DFT results

r2SCAN+rVV10 predicts that the band of the umbrella of CH3 bonded to O (2 modes per cell) at the reacting site after the step Si-H* + SiPh(OMe)3 → Si-SiPh(OMe)2* + MeOH on Si(100)-(2×1), with one H on each dimer atom (1.2 nm² cell) (remark: the product may have lower forms) has a harmonic wavenumber (intensity-weighted mean) of 1461 cm-1 and a harmonic wavenumber with D in place of H of 1104 cm-1. r2SCAN+rVV10 gives the band of the bend of OH bonded to Si (mixed with the motion of the slab's own bonds; the lower in wavenumber of 2 such; one mode per cell) at the reacting site before the step O-H* + Si(nPr)Cl3 → O-Si(nPr)Cl2* + HCl on amorphous SiO2 with 4.1 OH per nm² (1.5 nm² cell) (remark: such values missed their lab check in r2SCAN+rVV10; one small patch, and a learned potential made the glass; less sure, as it couples to atoms that were held) a harmonic wavenumber of 830 cm-1. HSE06 ΔSCF on r2SCAN+rVV10 geometries gives a surface As atom (bonded to H, 2 Ga and In; 0.6 Å below the adsorbate-free surface's top heavy atom) beside reacted HCl (split into Cl (on In) and H (on As)) on clean In0.5Ga0.5As(110) surface (areal coverage of 0.69 per square nanometer) (remark: its lab check passed, but had no case like this; the alloy is an ordered stand-in; other products may be lower) a core-level As 3d5/2 binding-energy shift (relative to the substrate's own line) of 0.75 eV. LAK with a full core hole on r2SCAN geometries predicts that an O atom (neighbours In at 2.05 Å (which has 6 O), In at 2.12 Å (6 O), In at 2.17 Å (6 O), In at 2.65 Å (5 O); 2.75 Å from the defect) at an O vacancy (charge 0; the missing O was bonded to 2 In and 1 Ga; nearest metals In at 1.6 Å, Ga at 1.7 Å, In at 2.6 Å, In at 3.3 Å and In at 3.6 Å) in amorphous In-Ga-O with In:Ga = 2:1 (broadening width 1 eV, energies corrected to reproduce the experimental peak in ZnO) (remark: not checked against measurements; a learned potential made the glass) has a peak cross-section of the O K-edge absorption (1st of 3 peaks) of 1.00 Mb, a peak cross-section of the O K-edge absorption (2nd of 3 peaks) of 0.62 Mb and a peak cross-section of the O K-edge absorption (3rd of 3 peaks) of 0.68 Mb. r2SCAN predicts that migration of the chlorine interstitial in Ti (No. 194) (highest saddle point for 3D diffusion, Cl coordinated by 6 Ti, host Ti displaced from lattice sites) has a Bader charge of Cl of -1.28 e and a Bader volume of Cl of 17.6 Å³. rev-vdW-DF2 gives the band of the antisymmetric Si-C stretch of CH3 bonded to Si (mixed with the rock of CH3 bonded to Si; 2 modes per cell) at the reacting site after the step SiMe3(NMe2) → SiMe3* + NMe2* on clean Cu(111) (simulation cell of 0.9 nm²) (remark: the product may have lower forms) a mean length of the stretching bonds of 1.903 Å. ωB97X-D3(BJ) gives the product complex of the gas-phase ligand exchange RuHCl3 + AlH3 → RuH2Cl2 + AlH2Cl (singlet) a Ru-Cl distance (bond that the reaction breaks) of 3.71 Å, a Ru-Cl Mayer bond order (bond that the reaction breaks) of 0.03, a Al-H distance (bond that the reaction breaks) of 2.68 Å, a Al-H Mayer bond order (bond that the reaction breaks) of 0.00, a Ru-H distance (bond that the reaction forms) of 1.54 Å and a Ru-H Mayer bond order (bond that the reaction forms) of 0.96. rev-vdW-DF2 gives the reaction Ru(cymene)(chd)* → Ru(cyclo[CH2CHCHCHCHCH])(cymene)* + H* on Ru(10-15) precovered with 0.6 cymene per nm² (1.69 nm² cell, chd: 1,3-cyclohexadiene, cymene: p-cymene) (remark: this method missed its lab check on clean surfaces' barriers; an adsorbate's ring lies on the surface, and has nearly left its metal; it may split as it lands; the barrier may be far too high, as the path may not begin at the reactant's lowest pose; the layer rearranges into a higher form than its reference, and a lower one may exist; the search may have missed a lower arrangement of the layer) an activation barrier from the adsorbed reactant of 0.54 eV.